rhombohedral Ru$_{2}$Co$_{2}$NiSi$_{10}$ (space group R3m, No. 160); SCAN (remark: doubtful: it includes the strain energy of another functional's geometry); energy of formation: -0.4 eV per atom